Calculated properties

Calculations on Mo substituting for Cu in CuAlTe2 (space group I-42d) (1 in 8) with DFT-r2SCAN (remark: doubtful: a missing or small moment may come from starting with too little spin, or none) yield a cell spin magnetic moment of 1.002 μB and a maximum local spin moment of 0.664 μB. Calculations on substitutional B on the Ge site in GeO₂ (space group #46) (1/12 substitution) with DFT-r2SCAN yield a cell spin magnetic moment of 1 μB and a maximum local spin moment of 0.421 μB. With DFT-r2SCAN, we obtain for a neutral missing Ga atom (site 5 of 6) in InGa₆P₇ (space group #160) (42 atoms per supercell) (remark: doubtful: the moment doesn't fit the electron count, so bands are partly filled on this k-mesh) a cell spin magnetic moment of 2.103 μB and a maximum local spin moment of 0.324 μB. With DFT-r2SCAN, we obtain for substitutional Bi on the Te site in SrAgTeF (space group #129) (1/8 substitution) (remark: doubtful) a cell spin magnetic moment of 0.333 μB and a maximum local spin moment of 0.093 μB. Calculations on a neutral interstitial F atom in orthorhombic KNbO₃ (30 atoms per supercell) with MGGAC yield a cell spin magnetic moment of 1 μB and a maximum local spin moment of 0.493 μB. With DFT-PBEsol, we obtain for substitutional Y on the Zr site in AgFeZr₂F₁₁ (space group #12) (1/4 substitution) a cell spin magnetic moment of 9 μB and a maximum local spin moment of 3.831 μB. With DFT-r2SCAN, we obtain for a neutral interstitial Li atom in CsMnCrF₆ (space group #149) (27 atoms per supercell) a cell spin magnetic moment of 25 μB and a maximum local spin moment of 4.606 μB. Calculations on substitutional C on the N site (site 2 of 2) in CdSiN₂ (space group #33) (1/16 substitution) with DFT-r2SCAN yield a cell spin magnetic moment of 1 μB and a maximum local spin moment of 0.369 μB. With r2SCAN+D3(BJ), we obtain for substitutional Ir on the Hf site in HfS₃ (space group #11) (dopant: Ir, 12.5%) a cell spin magnetic moment of 1 μB and a maximum local spin moment of 0.296 μB. With DFT-PBEsol, we obtain for substitutional Mn on the Al site (13-fold site) in Fe₃Al₂Si₃ (space group #2) (1/8 substitution) a cell spin magnetic moment of 4 μB and a maximum local spin moment of 2.888 μB. With DFT-HSE06, we obtain for Mg substituting for Mo in VMoO5 (space group P4/n) (1 in 4) a cell spin magnetic moment of 0.000 μB and a maximum local spin moment of 0.000 μB. Calculations on a neutral Ti vacancy in K2TiWN4 (space group I-4) (40-atom cell) with DFT-r2SCAN yield a cell spin magnetic moment of 4 μB and a maximum local spin moment of 0.527 μB. With DFT-PBEsol, we obtain for substitutional In on the Al site in CrAlF₆ (space group #163) (1/6 substitution) a cell spin magnetic moment of 18 μB and a maximum local spin moment of 2.481 μB. Calculations on a neutral As interstitial in Ga4P3As (space group Pm) (32-atom cell) with DFT-r2SCAN yield a cell spin magnetic moment of 1 μB and a maximum local spin moment of 0.285 μB. With DFT (LDA), we obtain for a neutral Se-on-Bi antisite in KP2BiSe6 (space group P21) (40-atom cell) a cell spin magnetic moment of 1 μB and a maximum local spin moment of 0.361 μB. With mBEEF, we obtain for a neutral interstitial Cu atom in YGaAl₆N₈ (space group #111) (32 atoms per supercell) (remark: doubtful) a cell spin magnetic moment of 0.406 μB and a maximum local spin moment of 0.045 μB. Calculations on a neutral missing Cl atom in Mn₂SCl₂ (space group #12) (30 atoms per supercell) with r2SCAN+rVV10 (remark: doubtful) yield a cell spin magnetic moment of 0.284 μB and a maximum local spin moment of 4.441 μB. Calculations on a neutral Sr-on-Mn antisite in Sr2MnSi2O7 (space group P-421m) (48-atom cell) with r2SCAN+rVV10 yield a cell spin magnetic moment of 15 μB and a maximum local spin moment of 4.185 μB. With DFT-r2SCAN, we obtain for Sr substituting for La in CsRbLa2O4 (space group P-6m2) (1 in 8) a cell spin magnetic moment of 1 μB and a maximum local spin moment of 0.147 μB. Calculations on substitutional Rh on the Ge site in half-Heusler TiPtGe (1/8 substitution) with B1WC (remark: doubtful) yield a cell spin magnetic moment of 0.250 μB and a maximum local spin moment of 0.178 μB. Calculations on a neutral missing Y atom (site 2 of 3) in Y₃Sc₂InN₆ (space group #99) (48 atoms per supercell) with DFT-HSE06 (remark: doubtful) yield a cell spin magnetic moment of 1 μB. Calculations on Zn substituting for Si in tetragonal SiS2 (space group I-42d) (1 in 8) with DFT-r2SCAN yield a cell spin magnetic moment of 2 μB and a maximum local spin moment of 0.220 μB. Calculations on substitutional Ge on the Al site (site 2 of 2) in Ga₄Al₄PAs₇ (space group #146) (1/8 substitution) with DFT (LDA) (remark: doubtful) yield a cell spin magnetic moment of 0.085 μB and a maximum local spin moment of 0.011 μB. With DFT-HSE06, we obtain for substitutional Sb on the Sn site in TlSnGaF₆ (space group #143) (1/6 substitution) a cell spin magnetic moment of 1 μB and a maximum local spin moment of 0.234 μB. With r2SCAN+D3(BJ), we obtain for a neutral missing As atom in Cs₂Sr₂AsBi (space group #99) (24 atoms per supercell) a cell spin magnetic moment of 1 μB and a maximum local spin moment of 0.053 μB. Calculations on substitutional Pb on the Bi site in kusachiite (Bi₂CuO₄) (1/8 substitution) with WC (remark: not the ground state; doubtful: the moment doesn't fit the electron count, so bands are partly filled on this k-mesh) yield a cell spin magnetic moment of 1.869 μB and a maximum local spin moment of 0.390 μB. With DFT-PBEsol, we obtain for Re substituting for Ge in Zr3GeO8 (space group I-42m) (1 in 4) a cell spin magnetic moment of 1 μB. Calculations on P substituting for Se (site 1 of 2) in Ba2SiSSe3 (space group P21/m) (4.17% P) with DFT-r2SCAN yield a cell spin magnetic moment of 1 μB and a maximum local spin moment of 0.402 μB. Calculations on substitutional Ga on the Cu site in CuBC₄N₄ (space group #215) (1/4 substitution) with DFT (LDA) yield a cell spin magnetic moment of 2 μB and a maximum local spin moment of 0.228 μB. With DFT-r2SCAN, we obtain for substitutional Hf on the Mo site (site 2 of 2) in beta′-MoO₃ (1/8 substitution) a cell spin magnetic moment of 2 μB and a maximum local spin moment of 0.744 μB. With rVV10, we obtain for W substituting for Ag in AgNCO (space group P21/m) (1 in 8) a cell spin magnetic moment of 4.983 μB and a maximum local spin moment of 2.081 μB. Calculations on substitutional Pd on the Ta site in Ta₂O₅ (space group #65) (dopant: Pd, 8.33%) with DD-r2SCANH yield a cell spin magnetic moment of 1 μB and a maximum local spin moment of 0.376 μB.